Q: What does r²SCAN+rVV10 give for a surface N atom (bonded to 2 H and Si, and to Hf of the adsorbate; donating an H bond to N; 0.1 Å above the adsorbate-free surface's top heavy atom; one of 3 alike) beside the adsorbed product of the step Hf-N-H* + BCl3 → Hf-N-BCl2* + HCl (earlier: HfCl4 binds at N-H and loses Cl as HCl, then NH3 replaces the grafted group's Cl with NH2, releasing HCl (three times)) on β-Si₃N₄ (0001) facet functionalized with NH₂ at 6.0/nm² and NH at 6.0/nm² (surface coverage 0.67 nm⁻²) (remark: the product may have lower forms)?
A: The minimum N–H bond length is 1.01 Å, the longest N–H bond length is 1.02 Å, the d_N-Si is 1.76 Å, the N(surface)-Hf(adsorbate) bond distance is 2.61 Å and the r(H···N) as hydrogen-bond donor is 2.13 Å.